{"compound": "tetragonal BaMgAu2Zn", "space_group": "I-4m2", "method": "r2SCAN meta-GGA", "electron-phonon resistivity at 300 K [uOhm cm]": 19}
{"compound": "hexagonal Au3Ag3Al2", "space_group": "P-62m", "method": "DFT (PBEsol)", "electron-phonon resistivity at 300 K [uOhm cm]": 11}
{"compound": "tetragonal Zr2Mg", "space_group": "I4/mmm", "method": "r2SCAN meta-GGA", "electron-phonon resistivity at 300 K [uOhm cm]": 35}
{"compound": "VTi3Si2Ge2", "space_group": "Pm", "method": "r2SCAN meta-GGA", "electron-phonon resistivity at 300 K [uOhm cm]": 44}